Within r2SCAN+rVV10, NaPSe4 (space group Ama2, #40) is found to have a hole density of states mass of 1.6 m_e, an effective density of valence states at 300 K of 5.1e+19 per cm³ and a distance to the next valence band of 0.00 eV.

Within r2SCAN+rVV10, BaRh2F12 (space group P-1, #2) is found to have a hole density of states mass of 17 m_e, an effective density of valence states at 300 K of 1.7e+21 per cm³ and a distance to the next valence band of its spin of 0.00 eV.

Within r2SCAN+rVV10, In2S3 (indium sulfide) (space group C2/m, #12) is found to have a hole density of states mass of 3.2 m_e, an effective density of valence states at 300 K of 1.5e+20 per cm³ and a distance to the next valence band of 0.51 eV.

BeHBr (space group Cmc2_1, #36) was studied in r2SCAN+rVV10, where its hole density of states mass equals 4.9 m_e, its effective density of valence states at 300 K equals 2.7e+20 per cm³ and its distance to the next valence band equals 0.00 eV.

CuAsTe2 (space group Pnma, #62) was studied in r2SCAN+rVV10, where its hole density of states mass equals 2.1 m_e, its effective density of valence states at 300 K equals 7.6e+19 per cm³ and its distance to the next valence band equals 0.00 eV.

NaCuSc2Cl8 (space group P-1) was studied in r2SCAN+rVV10, where its hole density of states mass equals 9.3 m_e, its effective density of valence states at 300 K equals 7.1e+20 per cm³ and its distance to the next valence band equals 0.38 eV.

In5Cl4F3 (space group C2/m) was studied in r2SCAN+rVV10, where its hole density of states mass equals 1.1 m_e, its effective density of valence states at 300 K equals 2.8e+19 per cm³ and its distance to the next valence band equals 0.65 eV.

Within r2SCAN+rVV10, LiSbBr4 (space group P2/m) is found to have a hole density of states mass of 1.2 m_e, an effective density of valence states at 300 K of 3.4e+19 per cm³ and a distance to the next valence band of 0.73 eV.

Within r2SCAN+rVV10, C8H6AgN3O2 (space group P2_1/c, #14) is found to have a hole density of states mass of 7.9 m_e, an effective density of valence states at 300 K of 5.5e+20 per cm³ and a distance to the next valence band of 0.00 eV.

Within r2SCAN+U+rVV10, Co3(PO4)2·8H2O (space group C2/m, #12) is found to have a hole density of states mass of 7.9 m_e, an effective density of valence states at 300 K of 5.5e+20 per cm³, a distance to the next valence band of its spin of 0.32 eV and a distance to the valence top of the other spin of 0.40 eV.

Within r2SCAN+rVV10, KH3Se2O6 (potassium trihydrogen selenite) (space group Pbcn, #60) is found to have a hole density of states mass of 8.4 m_e, an effective density of valence states at 300 K of 6.1e+20 per cm³ and a distance to the next valence band of 0.00 eV.

Within r2SCAN+rVV10, CaSnCl4 (space group C2/m) is found to have a hole density of states mass of 2.6 m_e, an effective density of valence states at 300 K of 1e+20 per cm³ and a distance to the next valence band of 1.53 eV.

NiTeI2 (space group P2_1/m, #11) was studied in r2SCAN+U+rVV10, where its hole density of states mass equals 0.86 m_e, its effective density of valence states at 300 K equals 2e+19 per cm³ and its distance to the next valence band of its spin equals 0.13 eV.

C8H6Cd2I4N4 (space group P2_1/c, #14) was studied in r2SCAN+rVV10, where its hole density of states mass equals 8.5 m_e, its effective density of valence states at 300 K equals 6.2e+20 per cm³ and its distance to the next valence band equals 0.00 eV.

LiH2I (space group Cmcm, #63) was studied in r2SCAN+rVV10, where its hole density of states mass equals 3.3 m_e, its effective density of valence states at 300 K equals 1.5e+20 per cm³ and its distance to the next valence band equals 0.13 eV.

LiInP2Se6 (space group C2) was studied in r2SCAN+rVV10, where its hole density of states mass equals 1.6 m_e, its effective density of valence states at 300 K equals 4.9e+19 per cm³ and its distance to the next valence band equals 0.35 eV.

CaGe5Br12 (space group C2/m) was studied in r2SCAN+rVV10, where its hole density of states mass equals 5.1 m_e, its effective density of valence states at 300 K equals 2.9e+20 per cm³ and its distance to the next valence band equals 0.00 eV.

AlIrBr6 (space group C2, #5) was studied in r2SCAN+rVV10, where its hole density of states mass equals 2.7 m_e, its effective density of valence states at 300 K equals 1.1e+20 per cm³ and its distance to the next valence band equals 0.20 eV.

AgAuCl4 (silver tetrachloroaurate) (space group C2/c, #15) was studied in r2SCAN+rVV10, where its hole density of states mass equals 1.9 m_e, its effective density of valence states at 300 K equals 6.4e+19 per cm³ and its distance to the next valence band equals 0.12 eV.

Na2Zn3(SeO3)4·2H2O (space group C2/c) was studied in r2SCAN+rVV10, where its hole density of states mass equals 7.0 m_e, its effective density of valence states at 300 K equals 4.7e+20 per cm³ and its distance to the next valence band equals 0.00 eV.

Within r2SCAN+U+rVV10, Co2(CO3)Cl2 (space group P2_1/m, #11) is found to have a hole density of states mass of 15 m_e, an effective density of valence states at 300 K of 1.4e+21 per cm³ and a distance to the next valence band of its spin of 0.00 eV.

Within r2SCAN+rVV10, C7H14ClN10NdO6 (space group P-1, #2) is found to have a hole density of states mass of 14 m_e, an effective density of valence states at 300 K of 1.3e+21 per cm³ and a distance to the next valence band of 0.02 eV.

CeBr3F (space group Pmma, #51) was studied in r2SCAN+rVV10, where its hole density of states mass equals 3.6 m_e, its effective density of valence states at 300 K equals 1.7e+20 per cm³ and its distance to the next valence band equals 0.18 eV.

CoGeOS (space group P2_1/m, #11) was studied in r2SCAN+rVV10, where its hole density of states mass equals 1.6 m_e, its effective density of valence states at 300 K equals 5e+19 per cm³ and its distance to the next valence band of its spin equals 0.08 eV.